Compound  Symmetry  Functional  Bulk modulus B [GPa]
SnGeBi4Se8  Cm  MACE-MPA-0+D3(BJ) (machine-learned potential)  43